First-principles data

Formula, System, Functional, Remark, Result
a-In-Ga-O (cation ratio In:Ga = 1:5), "Ga atom (bonded to 5 O; 3.88 Å from the defect) (the higher in coupling of 2 such) at an O vacancy (charge 0; the missing O was bonded to 3 Ga; nearest metals Ga at 1.4 Å, Ga at 1.6 Å, Ga at 2.8 Å, Ga at 3.2 Å and Ga at 3.4 Å)", r²SCAN, such values missed their lab check; a learned potential made the glass, gallium-71 quadrupolar coupling C_Q 15.3 MHz; asymmetry parameter η of the electric field gradient tensor 0.87
reaction Rh(acac)(cod)* → Rh(cod)* + acac* on Rh(211) precovered with 7.9 NH per nm², "1.78 nm² cell, acac: acetylacetonate, cod: 1,5-cyclooctadiene", harmonic transition-state theory on RPBE//rev-vdW-DF2, "may be too fast, as any rise to the separated fragments isn't counted; the reactant is unbound in this method, so this means little", lg(k_fwd/s⁻¹) at 200 °C -1.0; lg(k_fwd/s⁻¹) at 300 °C 1.5; lg(k_fwd/s⁻¹) at 400 °C 3.2
bare anatase TiO2(101), "ordered monolayer of the phosphonic acid C11H26NO3P (R-PO(OH)2 → RPO3H* + H*, R = 11-aminoundecyl, H* on a surface anion)", rev-vdW-DF2, "not checked against measurements; a small difference, which magnifies errors", differential reaction energy per molecule from 2.58 to 3.45 molecules/nm² (negative = favorable) -2.8 eV
the aqueous cleavage of the Zr-O bond of Zr(OH)3-OZr(OH)3 (a cluster model of ZrO2) by H3PO4, "3 further explicit waters, etchant at 1 mol/L, a path on which the metal first binds the new group", B3LYP-D4/C-PCM, "this method missed its lab check; the metal has fewer neighbors than in many solids, so may react far more easily than its film; the metal may hold too few waters; ωB97M-V's barriers on metals are below measured ones; forms with a further bridge, which can be much lower, were left out", G(top) − G(bottom) at 25 °C for the two points that set the ωB97M-V barrier 39.9 kJ/mol